Calculated properties

Calculations on Ni interstitial at the C-core 90° basal Shockley partial dislocation in hexagonal SiC (P6₃mc, #186) (4H polytype, Burgers vector 1/3⟨1-100⟩, line along ⟨11-20⟩, glide plane (0001), core structure: glide set, with the single-period reconstruction, one defect per 12.3 Å of line) with HSE06 on r2SCAN geometries (remark: the same calculation in r2SCAN missed its lab check in Si; the clean core has a lower form, which was corrected for) yield a defect–dislocation binding energy at E_F = E_V + 0.51 eV, positive for attraction of 1.81 eV and a defect–dislocation binding energy at E_F = E_V + 2.61 eV, positive for attraction of 2.00 eV. Calculations on gaseous SiMe3(OiPr) (name: isopropoxytrimethylsilane) with G0W0@ωB97X-D3(BJ)//ωB97X-D3(BJ) yield a vertical ionization energy from occupied level 13 (counted from the HOMO, degenerate levels as one) of 19.4 eV.